Relaxed structures from a DFT study of N on O's site next to S on O's site in ZnO (P63mc)

They can include metastable forms and reference structures, such as a clean host or a free molecule. Learned potentials proposed many of the starting structures, and made any amorphous part.

A periodic cell (NO148SZn150, charge +1), relaxed in HSE06:
300
Lattice="16.2469 0 0 -8.1234 14.0702 0 0 0 15.663" pbc="T T T"
Zn 6.577 1.829 0.007
Zn -1.777 4.757 0.016
Zn -3.133 12.984 0.008
Zn 6.508 13.175 0.001
Zn 5.01 4.678 0.072
Zn 1.337 4.822 0.095
Zn -6.478 12.827 0.105
Zn 3.487 1.28 0.357
O 0.003 1.894 1.992
O 6.52 1.855 1.993
O 9.765 1.876 1.975
O 13.005 1.885 1.971
O -1.671 4.712 1.999
O 1.572 4.705 2.043
O 4.847 4.654 1.995
O 8.095 4.681 1.973
O 11.342 4.7 1.981
O -3.281 7.518 1.982
O -0.018 7.504 1.979
O 3.237 7.492 1.98
O 6.47 7.488 1.968
O 9.72 7.511 1.977
O -4.889 10.331 1.978
O -1.63 10.304 1.981
O 1.629 10.309 1.977
O 4.877 10.317 1.977
O 8.114 10.325 1.971
O -6.491 13.14 1.993
O -3.231 13.114 1.99
O 0.015 13.119 1.978
O 3.263 13.13 1.98
O 6.509 13.14 1.982
O 3.309 1.779 2.188
Zn 8.166 0.92 2.609
Zn 11.389 0.936 2.602
Zn 14.619 0.949 2.604
Zn 3.202 3.726 2.602
Zn 6.5 3.725 2.635
Zn 9.73 3.748 2.608
Zn -0.067 3.762 2.645
Zn 12.958 3.754 2.614
Zn -1.653 6.588 2.615
Zn 1.605 6.593 2.642
Zn 4.853 6.557 2.62
Zn 8.103 6.56 2.602
Zn 11.347 6.573 2.61
Zn -3.261 9.386 2.618
Zn 0.005 9.38 2.61
Zn 3.254 9.377 2.603
Zn 6.491 9.368 2.605
Zn 9.735 9.381 2.613
Zn -4.848 12.187 2.65
Zn -1.589 12.168 2.621
Zn 1.646 12.184 2.607
Zn 4.883 12.192 2.609
Zn 8.098 12.184 2.637
Zn 1.576 0.943 2.675
Zn 4.991 0.876 2.749
O 1.61 0.927 4.639
O 8.14 0.929 4.59
O 11.378 0.935 4.586
O 14.616 0.935 4.587
O 3.236 3.744 4.591
O 6.493 3.745 4.603
O 9.735 3.75 4.589
O -0.025 3.755 4.617
O 12.977 3.753 4.594
O -1.642 6.579 4.595
O 1.617 6.574 4.613
O 4.868 6.556 4.593
O 8.113 6.565 4.584
O 11.357 6.571 4.592
O -3.259 9.389 4.597
O 0.001 9.382 4.59
O 3.255 9.379 4.585
O 6.499 9.375 4.586
O 9.74 9.385 4.594
O -4.873 12.192 4.611
O -1.614 12.185 4.597
O 1.634 12.189 4.589
O 4.883 12.192 4.592
O 8.124 12.191 4.603
O 4.907 0.913 4.692
Zn -0.022 1.878 5.232
Zn 3.252 1.869 5.222
Zn 6.542 1.877 5.249
Zn 9.762 1.874 5.22
Zn 12.995 1.877 5.219
Zn -1.655 4.704 5.219
Zn 1.612 4.69 5.214
Zn 4.862 4.68 5.22
Zn 8.121 4.695 5.222
Zn 11.356 4.695 5.219
Zn -3.269 7.51 5.223
Zn -0.017 7.51 5.222
Zn 3.249 7.509 5.219
Zn 6.493 7.502 5.219
Zn 9.733 7.506 5.22
Zn -4.885 10.31 5.24
Zn -1.624 10.308 5.227
Zn 1.63 10.315 5.217
Zn 4.876 10.318 5.219
Zn 8.115 10.313 5.235
Zn -6.502 13.117 5.248
Zn 0.014 13.125 5.224
Zn 3.257 13.131 5.217
Zn 6.497 13.136 5.231
Zn -3.237 13.09 5.263
O -0.011 1.877 7.204
O 3.255 1.872 7.211
O 6.527 1.877 7.217
O 9.758 1.876 7.202
O 12.999 1.879 7.201
O -1.646 4.702 7.197
O 1.617 4.695 7.198
O 4.878 4.691 7.203
O 8.125 4.696 7.203
O 11.362 4.696 7.201
O -3.264 7.512 7.204
O -0.014 7.51 7.199
O 3.252 7.511 7.197
O 6.499 7.509 7.201
O 9.738 7.511 7.204
O -4.882 10.32 7.22
O -1.626 10.313 7.207
O 1.628 10.317 7.2
O 4.878 10.32 7.203
O 8.12 10.324 7.217
O -6.498 13.119 7.221
O -3.246 13.103 7.23
O 0.008 13.127 7.206
O 3.258 13.133 7.201
O 6.506 13.133 7.213
Zn 1.612 0.934 7.803
Zn 4.897 0.925 7.788
Zn 8.145 0.93 7.84
Zn 11.381 0.937 7.831
Zn 14.616 0.94 7.838
Zn -0.022 3.758 7.797
Zn 3.244 3.758 7.803
Zn 6.506 3.753 7.823
Zn 9.746 3.75 7.829
Zn 12.985 3.754 7.826
Zn -1.638 6.575 7.825
Zn 1.619 6.581 7.8
Zn 4.873 6.574 7.815
Zn 8.119 6.569 7.833
Zn 11.362 6.57 7.827
Zn -3.253 9.383 7.835
Zn 0.004 9.382 7.828
Zn 3.253 9.385 7.829
Zn 6.496 9.382 7.837
Zn 9.741 9.38 7.841
Zn -1.608 12.184 7.842
Zn 1.637 12.191 7.826
Zn 4.879 12.195 7.831
Zn -4.879 12.19 7.864
Zn 8.122 12.196 7.857
O 1.609 0.937 9.782
O 4.922 0.912 9.765
O 8.146 0.931 9.82
O 11.386 0.939 9.815
O 14.624 0.944 9.819
O 6.51 3.743 9.807
O -0.031 3.758 9.775
O 3.246 3.767 9.796
O 9.745 3.751 9.813
O 12.983 3.755 9.809
O -1.637 6.579 9.808
O 1.619 6.597 9.781
O 4.874 6.582 9.801
O 8.116 6.567 9.819
O 11.361 6.572 9.812
O -3.258 9.388 9.819
O 0.005 9.385 9.811
O 3.257 9.384 9.814
O 6.503 9.386 9.824
O 9.744 9.385 9.827
O -1.607 12.187 9.823
O 1.642 12.192 9.81
O 4.887 12.198 9.817
O 8.135 12.207 9.846
O -4.881 12.207 9.85
Zn 3.277 1.841 10.289
Zn 1.584 4.715 10.34
Zn 0.003 1.894 10.425
Zn 6.515 1.864 10.428
Zn 9.764 1.876 10.438
Zn 13.004 1.884 10.443
Zn -1.642 4.701 10.424
Zn 4.894 4.703 10.371
Zn 8.127 4.69 10.436
Zn 11.366 4.696 10.433
Zn -3.262 7.509 10.434
Zn -0.01 7.509 10.429
Zn 3.243 7.509 10.429
Zn 6.496 7.51 10.439
Zn 9.74 7.507 10.44
Zn -4.879 10.323 10.446
Zn -1.622 10.31 10.433
Zn 1.63 10.318 10.433
Zn 4.875 10.325 10.439
Zn 8.123 10.327 10.447
Zn -3.23 13.128 10.434
Zn 0.02 13.126 10.436
Zn 3.261 13.135 10.436
Zn 6.5 13.147 10.447
Zn -6.497 13.164 10.473
O 3.34 1.826 12.242
O 1.577 4.721 12.316
O 0.026 1.913 12.405
O 6.525 1.86 12.421
O 9.771 1.873 12.425
O 13.021 1.884 12.431
O -1.656 4.714 12.404
O 4.887 4.691 12.373
O 8.114 4.687 12.425
O 11.356 4.7 12.418
O -3.274 7.515 12.42
O -0.014 7.505 12.416
O 3.243 7.496 12.422
O 6.483 7.502 12.432
O 9.728 7.513 12.43
O -4.885 10.335 12.438
O -1.621 10.304 12.417
O 1.636 10.313 12.42
O 4.876 10.326 12.427
O 8.121 10.342 12.44
O -3.222 13.113 12.425
O 0.027 13.123 12.422
O 3.269 13.135 12.423
O 6.512 13.157 12.438
O -6.484 13.209 12.486
Zn 3.23 3.728 12.69
Zn 4.894 0.926 13.031
Zn 8.153 0.926 13.041
Zn 11.399 0.939 13.044
Zn 1.706 1.046 13.048
Zn 14.665 0.972 13.048
Zn 6.494 3.732 13.017
Zn 9.744 3.748 13.037
Zn -0.025 3.791 13.038
Zn 12.983 3.764 13.038
Zn -1.646 6.58 13.038
Zn 1.608 6.559 13.023
Zn 4.859 6.551 13.027
Zn 8.111 6.561 13.041
Zn 11.356 6.571 13.043
Zn -3.252 9.387 13.034
Zn 0.009 9.378 13.034
Zn 3.256 9.375 13.042
Zn 6.495 9.384 13.034
Zn 9.741 9.386 13.045
Zn -4.862 12.215 13.024
Zn -1.591 12.178 13.027
Zn 1.652 12.187 13.042
Zn 4.891 12.203 13.047
Zn 8.137 12.226 13.028
N 1.913 1.699 14.947
S 2.802 3.278 14.918
O 5.029 0.784 15.029
O 8.184 0.911 15.03
O 11.421 0.932 15.032
O 14.71 0.976 15.048
O 6.5 3.701 15.02
O 9.726 3.738 15.025
O 12.922 3.755 15.024
O -0.195 3.863 15.018
O 4.828 6.475 15.032
O -1.672 6.615 15.029
O 1.585 6.596 15.023
O 8.088 6.551 15.033
O 11.335 6.576 15.033
O -3.249 9.389 15.026
O 0.024 9.38 15.021
O 3.268 9.356 15.032
O 6.479 9.354 15.027
O 9.731 9.39 15.039
O -1.537 12.127 15.016
O -4.84 12.188 15.039
O 1.675 12.178 15.029
O 4.914 12.199 15.036
O 8.134 12.203 15.035
Zn 13.04 1.888 15.647
Zn 6.461 7.484 15.647
Zn 9.798 1.866 15.651
Zn 0.057 1.998 15.655
Zn 8.128 4.676 15.652
Zn 11.323 4.7 15.659
Zn -3.297 7.52 15.661
Zn -0.045 7.531 15.657
Zn 3.227 7.488 15.661
Zn 9.71 7.503 15.656
Zn -4.868 10.27 15.66
Zn -1.599 10.271 15.661
Zn 1.647 10.307 15.653
Zn 4.87 10.325 15.656
Zn 8.084 10.286 15.653
Zn 0.056 13.109 15.653
Zn 3.282 13.132 15.657

A periodic cell (NO148SZn150, net moment 1 μB), relaxed in HSE06:
300
Lattice="16.2469 0 0 -8.1234 14.0702 0 0 0 15.663" pbc="T T T"
Zn 9.747 1.879 -0.002
Zn -1.638 4.692 0.003
Zn 4.886 4.692 0.003
Zn -3.248 7.491 0.007
Zn 0.003 7.495 0.001
Zn 3.245 7.495 0.001
Zn 6.496 7.491 0.007
Zn -4.867 10.273 0.042
Zn -1.618 10.309 0.005
Zn 1.624 10.312 0.003
Zn 4.866 10.309 0.005
Zn 8.115 10.272 0.042
Zn -6.5 13.122 0.009
Zn -3.216 13.134 0.029
Zn 0.01 13.133 0.004
Zn 3.238 13.133 0.003
Zn 6.464 13.134 0.029
O -0.01 1.871 1.962
O 3.258 1.871 1.963
O 6.506 1.877 1.979
O 9.748 1.876 1.984
O 12.989 1.877 1.978
O -1.63 4.686 1.985
O 1.624 4.684 1.976
O 4.878 4.687 1.985
O 8.124 4.688 1.983
O 11.371 4.688 1.983
O -3.248 7.493 1.99
O 0 7.498 1.986
O 3.248 7.498 1.986
O 6.496 7.493 1.99
O 9.747 7.492 1.984
O -4.869 10.292 2.019
O -1.62 10.311 1.99
O 1.624 10.315 1.988
O 4.868 10.311 1.99
O 8.117 10.292 2.019
O -6.499 13.099 2.013
O -3.236 13.129 2.009
O 0.004 13.131 1.988
O 3.244 13.131 1.988
O 6.484 13.129 2.009
Zn 1.624 0.924 2.571
Zn 4.883 0.94 2.603
Zn 8.126 0.937 2.611
Zn 11.369 0.937 2.611
Zn 14.612 0.94 2.603
Zn -0.001 3.745 2.59
Zn 3.249 3.746 2.59
Zn 6.502 3.75 2.609
Zn 12.993 3.75 2.609
Zn 9.748 3.751 2.609
Zn -1.622 6.56 2.613
Zn 1.624 6.558 2.606
Zn 4.87 6.56 2.613
Zn 8.123 6.561 2.614
Zn 11.372 6.561 2.614
Zn -3.235 9.365 2.622
Zn 0.004 9.372 2.613
Zn 3.244 9.372 2.613
Zn 6.483 9.365 2.622
Zn 9.747 9.361 2.627
Zn -4.865 12.179 2.609
Zn -1.612 12.185 2.616
Zn 1.624 12.189 2.614
Zn 4.86 12.185 2.616
Zn 8.113 12.179 2.609
O 1.624 0.94 4.57
O 4.881 0.941 4.584
O 8.124 0.937 4.595
O 11.371 0.937 4.595
O 14.614 0.941 4.584
O -0.002 3.755 4.576
O 3.25 3.755 4.576
O 6.5 3.751 4.593
O 9.747 3.752 4.594
O 12.995 3.751 4.593
O -1.624 6.565 4.596
O 1.624 6.565 4.59
O 4.872 6.565 4.597
O 8.123 6.564 4.598
O 11.372 6.564 4.598
O -3.241 9.373 4.603
O 0.002 9.377 4.597
O 3.246 9.377 4.597
O 6.489 9.373 4.603
O 9.747 9.37 4.606
O -4.868 12.189 4.601
O -1.616 12.188 4.598
O 1.624 12.192 4.598
O 4.864 12.188 4.598
O 8.116 12.189 4.601
Zn -0.004 1.879 5.189
Zn 3.252 1.879 5.189
Zn 6.501 1.877 5.22
Zn 9.747 1.877 5.219
Zn 12.994 1.877 5.219
Zn -1.625 4.687 5.212
Zn 1.624 4.688 5.205
Zn 4.873 4.687 5.212
Zn 8.123 4.689 5.22
Zn 11.371 4.689 5.22
Zn -3.249 7.498 5.225
Zn 0.001 7.502 5.219
Zn 3.247 7.502 5.219
Zn 6.497 7.498 5.225
Zn 9.747 7.497 5.231
Zn -4.871 10.308 5.21
Zn -1.62 10.315 5.226
Zn 1.624 10.316 5.222
Zn 4.868 10.315 5.226
Zn 8.119 10.308 5.21
Zn -6.499 13.133 5.192
Zn -3.24 13.135 5.201
Zn 0.003 13.133 5.222
Zn 3.245 13.133 5.222
Zn 6.488 13.135 5.201
O -0.017 1.891 7.172
O 3.265 1.891 7.172
O 6.501 1.88 7.204
O 9.747 1.879 7.203
O 12.994 1.88 7.203
O -1.63 4.696 7.196
O 1.624 4.695 7.19
O 4.878 4.696 7.197
O 8.124 4.693 7.204
O 11.371 4.693 7.204
O -3.252 7.505 7.209
O 0 7.507 7.204
O 3.248 7.507 7.204
O 6.5 7.505 7.209
O 9.747 7.506 7.214
O -4.874 10.307 7.194
O -1.624 10.32 7.21
O 1.624 10.319 7.207
O 4.872 10.32 7.21
O 8.122 10.307 7.194
O -6.499 13.14 7.19
O -3.235 13.142 7.185
O 0.002 13.135 7.206
O 3.246 13.135 7.206
O 6.483 13.142 7.185
Zn 4.874 0.941 7.822
Zn 8.124 0.941 7.827
Zn 11.371 0.941 7.827
Zn 14.621 0.941 7.822
Zn 1.624 0.972 7.751
Zn -0.003 3.762 7.814
Zn 3.251 3.762 7.814
Zn 6.499 3.756 7.824
Zn 9.747 3.754 7.828
Zn 12.996 3.756 7.824
Zn -1.625 6.57 7.824
Zn 1.624 6.567 7.826
Zn 4.873 6.57 7.824
Zn 8.123 6.567 7.833
Zn 11.372 6.567 7.833
Zn -3.249 9.381 7.832
Zn 0 9.381 7.831
Zn 3.248 9.381 7.831
Zn 6.497 9.381 7.832
Zn 9.747 9.384 7.835
Zn -4.856 12.189 7.769
Zn -1.623 12.197 7.829
Zn 1.624 12.194 7.828
Zn 4.871 12.197 7.829
Zn 8.104 12.189 7.769
O 1.624 1.001 9.728
O 4.868 0.938 9.811
O 8.122 0.943 9.812
O 11.372 0.943 9.812
O 14.627 0.938 9.811
O -0.004 3.776 9.798
O 3.251 3.776 9.798
O 6.501 3.756 9.809
O 9.747 3.756 9.812
O 12.994 3.756 9.809
O -1.627 6.578 9.808
O 1.624 6.576 9.812
O 4.875 6.578 9.808
O 8.126 6.573 9.817
O 11.368 6.573 9.817
O -3.25 9.388 9.817
O 0 9.385 9.817
O 3.248 9.385 9.817
O 6.498 9.388 9.817
O 9.747 9.398 9.825
O -4.853 12.191 9.752
O -1.623 12.197 9.813
O 1.624 12.195 9.812
O 4.871 12.197 9.813
O 8.101 12.191 9.752
Zn -6.499 13.165 10.205
Zn 0 1.897 10.415
Zn 3.248 1.897 10.416
Zn 6.496 1.879 10.433
Zn 9.747 1.881 10.436
Zn 12.999 1.879 10.433
Zn -1.632 4.702 10.426
Zn 1.624 4.699 10.433
Zn 4.88 4.702 10.426
Zn 8.124 4.695 10.437
Zn 11.37 4.695 10.437
Zn -3.253 7.511 10.433
Zn -0.002 7.509 10.436
Zn 3.25 7.509 10.436
Zn 6.501 7.511 10.433
Zn 9.747 7.518 10.443
Zn -4.872 10.337 10.444
Zn -1.625 10.323 10.44
Zn 1.624 10.322 10.438
Zn 4.873 10.323 10.44
Zn 8.12 10.337 10.444
Zn -3.253 13.131 10.44
Zn 0.001 13.137 10.432
Zn 3.247 13.137 10.432
Zn 6.501 13.131 10.44
O 6.506 1.884 12.418
O 9.747 1.885 12.42
O 12.989 1.884 12.417
O -0.06 1.987 12.397
O 3.308 1.986 12.398
O -1.659 4.725 12.411
O 1.624 4.71 12.424
O 4.907 4.725 12.411
O 8.13 4.696 12.422
O 11.365 4.696 12.422
O -3.252 7.495 12.418
O -0.001 7.508 12.424
O 3.249 7.508 12.424
O 6.5 7.495 12.419
O 9.747 7.516 12.429
O -4.838 10.278 12.434
O -1.614 10.314 12.43
O 1.624 10.319 12.426
O 4.862 10.314 12.43
O 8.086 10.278 12.434
O -3.173 13.129 12.427
O 0.023 13.142 12.417
O 3.225 13.142 12.417
O 6.421 13.129 12.427
S -6.499 13.227 12.497
Zn 4.874 0.942 13.033
Zn 8.126 0.945 13.044
Zn 11.369 0.945 13.044
Zn 14.621 0.942 13.033
Zn 6.508 3.756 13.043
Zn 9.747 3.755 13.048
Zn 12.987 3.756 13.042
Zn 8.128 6.569 13.047
Zn 11.367 6.569 13.047
Zn 1.623 1.327 13.144
Zn -0.038 3.841 13.055
Zn 3.286 3.841 13.055
Zn -1.63 6.584 13.053
Zn 1.624 6.584 13.053
Zn 4.878 6.584 13.053
Zn -3.219 9.348 13.06
Zn 6.467 9.348 13.06
Zn 0.008 9.378 13.054
Zn 3.24 9.378 13.054
Zn 9.747 9.395 13.058
Zn -1.566 12.188 13.06
Zn 1.624 12.192 13.054
Zn 4.814 12.188 13.06
Zn -4.668 12.09 13.168
Zn 7.916 12.09 13.168
O 4.927 0.924 15.021
O 8.136 0.932 15.031
O 11.358 0.932 15.031
O 14.568 0.923 15.021
O -0.019 3.755 15.037
O 3.267 3.756 15.038
O 6.506 3.755 15.03
O 9.747 3.752 15.035
O 12.989 3.755 15.03
O -1.623 6.565 15.037
O 1.624 6.554 15.037
O 4.871 6.565 15.038
O 8.122 6.565 15.035
O 11.373 6.565 15.035
O -3.238 9.364 15.045
O 0.004 9.37 15.039
O 3.244 9.37 15.039
O 6.486 9.364 15.045
O 9.747 9.373 15.047
O -1.606 12.182 15.045
O 1.624 12.185 15.038
O 4.854 12.182 15.044
N 1.624 0.946 15.099
O -4.827 12.149 15.13
O 8.074 12.149 15.129
Zn -0.056 1.849 15.63
Zn 3.303 1.849 15.63
Zn 6.525 1.882 15.655
Zn 12.97 1.882 15.655
Zn 1.624 4.67 15.655
Zn 8.127 4.691 15.66
Zn 11.368 4.691 15.66
Zn 9.747 7.494 15.661

A periodic cell (NO148SZn150, charge -1), relaxed in HSE06:
300
Lattice="16.2469 0 0 -8.1234 14.0702 0 0 0 15.663" pbc="T T T"
Zn 6.535 1.923 0.008
Zn 9.753 1.881 0.006
Zn 12.978 1.886 0.005
Zn -1.64 4.689 0.007
Zn 8.125 4.686 0.007
Zn 11.365 4.677 0.007
Zn -3.229 7.436 0.012
Zn 9.723 7.436 0.012
Zn 0.056 13.143 0.006
Zn 3.255 13.137 0.002
Zn -4.87 10.041 0.1
Zn -6.706 13.314 0.059
Zn -3.061 13.259 0.075
O -0.039 1.904 2.022
O 3.274 1.893 2.014
O 6.519 1.888 1.997
O 9.749 1.879 1.993
O 12.977 1.881 1.994
O -1.641 4.698 1.996
O 1.622 4.699 1.98
O 4.884 4.702 1.989
O 8.127 4.689 1.994
O 11.366 4.687 1.994
O -3.248 7.487 1.999
O -0.001 7.504 1.985
O 3.25 7.508 1.987
O 6.499 7.502 1.988
O 9.742 7.484 1.999
O -1.622 10.314 1.988
O 1.627 10.318 1.986
O 4.87 10.317 1.984
O 8.12 10.305 1.992
O 0.017 13.133 1.995
O 3.246 13.134 1.99
O 6.479 13.133 1.989
O -4.871 10.249 2.065
O -6.537 13.131 2.07
O -3.202 13.153 2.05
Zn -4.876 12.189 2.543
Zn 8.128 0.938 2.617
Zn 11.368 0.936 2.618
Zn 14.611 0.942 2.603
Zn 1.617 0.97 2.568
Zn 4.88 0.968 2.629
Zn 9.746 3.75 2.621
Zn -0.004 3.767 2.606
Zn 3.25 3.762 2.592
Zn 6.497 3.76 2.617
Zn 12.994 3.751 2.617
Zn -1.616 6.564 2.62
Zn 1.626 6.566 2.602
Zn 4.872 6.571 2.611
Zn 8.112 6.559 2.622
Zn 11.371 6.559 2.621
Zn -3.22 9.356 2.645
Zn 0.006 9.377 2.604
Zn 3.249 9.379 2.61
Zn 6.491 9.377 2.605
Zn 9.72 9.357 2.642
Zn -1.597 12.182 2.632
Zn 1.633 12.189 2.618
Zn 4.867 12.191 2.61
Zn 8.096 12.183 2.62
O 4.885 0.946 4.615
O 8.129 0.938 4.602
O 11.367 0.935 4.604
O 14.606 0.937 4.596
O 1.621 0.95 4.583
O -0.004 3.768 4.598
O 3.251 3.77 4.587
O 6.5 3.758 4.602
O 9.746 3.751 4.607
O 12.992 3.754 4.604
O -1.622 6.568 4.604
O 1.625 6.574 4.592
O 4.873 6.571 4.599
O 8.118 6.563 4.606
O 11.371 6.56 4.606
O -3.237 9.368 4.624
O 0.007 9.377 4.593
O 3.248 9.38 4.598
O 6.489 9.374 4.593
O 9.737 9.367 4.622
O -4.867 12.186 4.564
O -1.608 12.186 4.614
O 1.628 12.19 4.603
O 4.864 12.188 4.597
O 8.105 12.184 4.609
Zn -0.007 1.88 5.186
Zn 3.244 1.887 5.186
Zn 6.507 1.881 5.222
Zn 9.749 1.876 5.231
Zn 12.993 1.876 5.222
Zn -1.627 4.69 5.223
Zn 1.625 4.695 5.211
Zn 4.872 4.694 5.219
Zn 8.122 4.689 5.232
Zn 11.371 4.686 5.231
Zn -3.249 7.491 5.231
Zn 0.004 7.504 5.224
Zn 3.248 7.504 5.222
Zn 6.495 7.504 5.228
Zn 9.745 7.491 5.231
Zn -4.875 10.321 5.198
Zn -1.612 10.312 5.227
Zn 1.626 10.315 5.226
Zn 4.871 10.317 5.224
Zn 8.11 10.313 5.22
Zn -6.496 13.135 5.161
Zn -3.253 13.127 5.19
Zn 0.009 13.135 5.227
Zn 3.249 13.131 5.228
Zn 6.488 13.135 5.213
O -0.013 1.883 7.175
O 3.251 1.888 7.173
O 6.51 1.883 7.203
O 9.749 1.876 7.214
O 12.99 1.878 7.206
O -1.631 4.692 7.207
O 1.624 4.696 7.196
O 4.876 4.694 7.204
O 8.123 4.69 7.215
O 11.37 4.687 7.215
O -3.25 7.492 7.212
O 0.001 7.504 7.21
O 3.248 7.505 7.208
O 6.496 7.504 7.212
O 9.746 7.491 7.212
O -4.874 10.311 7.192
O -1.614 10.312 7.206
O 1.625 10.316 7.212
O 4.872 10.317 7.21
O 8.113 10.309 7.199
O -6.501 13.129 7.164
O -3.244 13.13 7.184
O 0.009 13.136 7.209
O 3.248 13.131 7.213
O 6.486 13.134 7.195
Zn 1.622 0.945 7.767
Zn 4.871 0.946 7.788
Zn 8.123 0.939 7.839
Zn 11.373 0.937 7.838
Zn 14.621 0.94 7.816
Zn 0.001 3.751 7.815
Zn 3.247 3.753 7.819
Zn 6.495 3.753 7.836
Zn 9.746 3.75 7.84
Zn 12.998 3.75 7.836
Zn -1.621 6.563 7.838
Zn 1.625 6.563 7.836
Zn 4.871 6.565 7.836
Zn 8.118 6.565 7.84
Zn 11.372 6.561 7.841
Zn -3.245 9.375 7.809
Zn 0.004 9.377 7.843
Zn 3.25 9.379 7.838
Zn 6.495 9.38 7.841
Zn 9.741 9.376 7.806
Zn -4.878 12.197 7.79
Zn -1.62 12.193 7.809
Zn 1.627 12.192 7.839
Zn 4.875 12.194 7.837
Zn 8.118 12.195 7.79
O 1.622 0.958 9.741
O 8.122 0.937 9.821
O 11.372 0.938 9.821
O 14.617 0.935 9.794
O 4.877 0.955 9.766
O 0 3.76 9.793
O 3.247 3.759 9.798
O 6.496 3.754 9.818
O 9.747 3.751 9.823
O 12.996 3.75 9.818
O -1.622 6.564 9.82
O 1.625 6.566 9.819
O 4.873 6.566 9.819
O 8.119 6.564 9.822
O 11.371 6.564 9.823
O -3.232 9.368 9.79
O 0.002 9.378 9.826
O 3.25 9.379 9.822
O 6.497 9.38 9.823
O 9.73 9.369 9.787
O -4.871 12.193 9.779
O -1.608 12.185 9.79
O 1.627 12.192 9.822
O 4.872 12.192 9.819
O 8.102 12.185 9.769
Zn -6.524 13.156 10.345
Zn 0.004 1.876 10.415
Zn 3.241 1.871 10.417
Zn 6.489 1.875 10.441
Zn 9.747 1.873 10.449
Zn 13.005 1.872 10.445
Zn -1.619 4.683 10.442
Zn 1.624 4.682 10.444
Zn 4.864 4.685 10.445
Zn 8.12 4.687 10.445
Zn 11.374 4.687 10.448
Zn -3.247 7.502 10.444
Zn 0.002 7.5 10.449
Zn 3.248 7.501 10.448
Zn 6.495 7.505 10.449
Zn 9.745 7.505 10.444
Zn -4.876 10.296 10.361
Zn -1.628 10.319 10.444
Zn 1.626 10.317 10.45
Zn 4.875 10.319 10.449
Zn 8.126 10.328 10.441
Zn 0 13.131 10.445
Zn 3.252 13.133 10.446
Zn 6.504 13.136 10.441
Zn -3.231 13.151 10.362
O -4.873 10.27 12.331
O -6.536 13.148 12.297
O -3.213 13.157 12.333
O -0.02 1.888 12.37
O 3.259 1.872 12.377
O 6.5 1.877 12.421
O 9.747 1.874 12.431
O 12.994 1.875 12.425
O -1.627 4.688 12.42
O 1.626 4.685 12.424
O 4.869 4.69 12.425
O 8.122 4.688 12.427
O 11.371 4.687 12.431
O -3.249 7.497 12.426
O 0.002 7.506 12.432
O 3.247 7.504 12.43
O 6.496 7.508 12.431
O 9.746 7.497 12.426
O -1.634 10.323 12.431
O 1.623 10.315 12.433
O 4.876 10.318 12.432
O 8.134 10.326 12.426
O 0.004 13.132 12.427
O 3.251 13.132 12.428
O 6.499 13.137 12.42
Zn -4.887 12.205 12.775
Zn 6.49 3.75 13.047
Zn -1.622 6.558 13.049
Zn 8.119 6.564 13.048
Zn 1.614 0.931 13.12
Zn 4.854 0.938 13.055
Zn 8.116 0.938 13.053
Zn 11.377 0.938 13.054
Zn 14.643 0.949 13.059
Zn 0.002 3.729 13.055
Zn 3.243 3.719 13.062
Zn 9.745 3.75 13.052
Zn 13.003 3.748 13.051
Zn 1.625 6.553 13.057
Zn 4.871 6.561 13.055
Zn 11.373 6.564 13.052
Zn -3.265 9.382 13.052
Zn -0.008 9.382 13.058
Zn 3.252 9.378 13.056
Zn 6.511 9.389 13.056
Zn 9.76 9.385 13.05
Zn -1.64 12.208 13.053
Zn 1.627 12.194 13.051
Zn 4.885 12.2 13.051
Zn 8.149 12.221 13.059
O 8.139 0.945 15.042
O 11.36 0.938 15.039
N 1.575 1.012 15.038
O 4.941 1.007 15.036
O 14.568 0.956 15.039
O -0.034 3.811 15.03
O 3.273 3.78 15.038
O 6.51 3.779 15.031
O 9.744 3.751 15.04
O 12.982 3.758 15.038
O 8.101 6.544 15.033
O 11.369 6.547 15.043
O -1.61 6.554 15.032
O 1.628 6.567 15.04
O 4.876 6.576 15.038
O -3.205 9.288 15.037
O 9.712 9.287 15.038
O 0 9.38 15.043
O 3.251 9.377 15.041
O 6.498 9.375 15.041
S -4.875 12.144 15.032
O -1.544 12.199 15.039
O 1.649 12.186 15.035
O 4.853 12.188 15.034
O 8.036 12.17 15.037
Zn 3.191 1.838 15.637
Zn 0.009 1.903 15.648
Zn 1.626 4.667 15.645
Zn 4.875 4.696 15.66
Zn 0.005 7.499 15.656
Zn 3.248 7.499 15.66
Zn 6.495 7.507 15.661
Zn -1.636 10.323 15.657
Zn 1.626 10.313 15.659
Zn 4.879 10.318 15.656
Zn 8.136 10.319 15.659
Zn 6.462 13.158 15.656
